DFT results

amorphous In-Ga-Zn-O (In:Ga:Zn = 1:3:6), O atom (bonded to 1 Ga and 2 Zn; 3.93 Å from the defect) at an O vacancy with one H 2.9 Å away (charge -1; as H on metal; the missing O was bonded to 1 Ga and 2 Zn; the metals nearest to the vacant site are Ga at 1.5 Å, Zn at 1.7 Å, Zn at 1.8 Å, Zn at 2.7 Å and Ga at 3.3 Å) by DFT (r2SCAN) (remark: such values missed their lab check; a learned potential made the glass; metals trap two of the electrons, and in HSE06 such forms are almost never as stable as charge +1) -> ¹⁷O C_Q 5.59 MHz, quadrupolar asymmetry 0.49
α-cristobalite SiO2(101) with 4.9 single silanols per nm², band of the bend of CH bonded to two C and Ru (the 3rd highest in wavenumber of 3 such; 5 modes per cell) at the reacting site before the step O-Ru(EtCp)* + N2H4 → O-Ru(NHNH2)* + EtCpH (earlier: Ru(EtCp)(dmpd) binds at O-H and loses dmpd as Hdmpd; dmpd = 2,4-dimethylpentadienyl), 1.6 nm² cell by DFT-PBEsol (remark: such values missed their lab check in r2SCAN+rVV10; another conformer than in r2SCAN+rVV10) -> intensity-weighted band center in the harmonic approximation 827 cm⁻¹
Mo3Si (Pm-3n), interstitial Ga by DFT (r2SCAN) -> q_Bader(Ga) -0.74 e, magnetic moment on the Ga atom 0 Bohr magnetons, relaxation volume 21.1 Å^3, d_min(Ga-Si) 2.12 angstrom, d_min(Ga-Mo) 2.43 angstrom
parallel-plate capacitor of wurtzite-type Zn0.67Mg0.33O(0001) with both Rh(111) plates grounded, 8 cation planes thick, ordered alloy with zigzag chains of the rarer cation, fcc Rh strained to fit the film, abrupt single-domain model, at the interface that the polarization points away from by r²SCAN+rVV10 (remark: not checked against measurements) -> height of the first electrode layer above the film's outermost cations 2.68 angstrom, Δz_buckling (first electrode layer) 0.21 angstrom, electrode Bader charge (half nearest the interface) 2.27 e/nm², average Bader charge per O atom in the film's outermost O layer -1.27 e, maximum vertical offset Δz of the film's O from its outermost cations (positive toward the electrode) 0.65 angstrom